DFT results

bare monoclinic HfO2(-111), C atom (bonded to H and 2 C; one of 4 alike) of intact adsorbed MgCp2, coverage 0.76 per nm²
functional: HSE06 ΔSCF on r2SCAN+rVV10 geometries
remark: not checked against measurements; partly dissociated, with a bond stretched by over 18%
C 1s core-level shift with respect to C bound to H, 2 C and Mg in gas-phase magnesocene: -0.78 eV

(101)-oriented α-cristobalite SiO2 with a single-silanol surface concentration of 4.9 × 10¹⁴ cm⁻², C atom (in a molecule with no bond to the surface; bonded to 3 H and Si; one of 3 alike) of intact adsorbed SiMe3(NMe2), areal coverage of 0.61 per square nanometer
functional: HSE06 ΔSCF on r2SCAN+rVV10 geometries
remark: not checked against measurements
ΔBE(C 1s) vs. C bonded to 3 H and 1 Si in Me3SiNMe2(g): 0.00 eV

F–Si(100)(2×1) with one Si–F bond per dimer atom, C atom (in C9H17N2Zr; bonded to 3 H and N; one of 4 alike) of reacted ZrCp(NMe2)3 (split into C9H17FN2Zr (with F from the slab, on F) and C2H6N (on Si)), areal coverage of 0.85 per square nanometer
functional: HSE06 ΔSCF on r2SCAN+rVV10 geometries
remark: not checked against measurements; other products may be lower
C 1s core-level shift (CLS) referenced to C with 3 H and one N as bonded neighbors in an isolated ZrCp(NMe2)3 molecule: 0.39 eV

fluorinated wurtzite ZnO(10-10), with 11.9 F per nm², C atom (bonded to H and 2 C) of intact adsorbed acetylacetone (enol), coverage 0.75 per nm²
functional: r2SCAN ΔSCF on r2SCAN+rVV10 geometries
remark: not checked against measurements; the surface is metastable, as it has a lower form; at best metastable, as a reacted form is lower; a bond of the surface opens
ΔE_B(C 1s) relative to gas-phase acacH (C bonded to H and 2 C): 1.09 eV
initial-state part of the C 1s shift (relative to C bonded to H and 2 C in gaseous Hacac): 2.09 eV
final-state (screening) part of the C 1s shift (relative to C bonded to H and 2 C in gaseous Hacac): -1.00 eV

clean α-Al2O3(1-102), C atom (bonded to 3 H and C) of intact adsorbed EtOH, areal coverage of 0.82 per square nanometer
functional: PBEsol ΔSCF on r2SCAN+rVV10 geometries
remark: not checked against measurements
core-level C 1s binding-energy shift relative to C bonded to 3 H and C in gaseous EtOH: -0.26 eV

hydroxyl-covered β-Ga2O3(010) slab with 5.8 terminal and 5.8 bridging OH per nm² of surface, C atom (in C2H5Ga; bonded to 3 H and C) of the adsorbed product of the step O-H* + O-GaEt2* → (O)2GaEt* + C2H6 (earlier: GaEt3 binds at O-H and loses Et as C2H6), areal coverage of 0.73 per square nanometer
functional: PBEsol ΔSCF on r2SCAN+rVV10 geometries
remark: not checked against measurements; the product may have lower forms
C 1s CLS (zero at C attached to 3 H and C in gas-phase Et3Ga): -0.98 eV

W(110)-(2×1)-O (θ = 1/2, 3-fold hollow sites), C atom (in C6H14N; bonded to H, N and 2 C; C-N 1.51 Å, C-C 1.53 Å) of the adsorbed product of the step SiH3(NiPr2) → SiH3* + NiPr2*, areal coverage of 0.88 per square nanometer
functional: RPBE ΔSCF on r2SCAN+rVV10 geometries
remark: not checked against measurements; the product may have lower forms
core-level C 1s binding-energy shift (relative to C bonded to H, N and 2 C in gaseous SiH3(NiPr2), after adding the adsorbate-free surface's work function): -1.42 eV

clean (0001) surface of ruthenium, C atom (in C6H6N; bonded to H and 2 C, and to Ru of the surface; C-C 1.43 to 1.44 Å, C-surface Ru 2.17 Å; one of 3 alike) of the adsorbed product of the step aniline → NHPh* + H* (aniline dissociates at a bond to H), areal coverage of 0.99 per square nanometer
functional: RPBE ΔSCF on r2SCAN+rVV10 geometries
remark: not checked against measurements; the product may have lower forms
core-level C 1s binding-energy shift (relative to C bonded to H and 2 C in gaseous aniline, C-C 1.39 to 1.40 Å, after adding the adsorbate-free surface's work function): -0.70 eV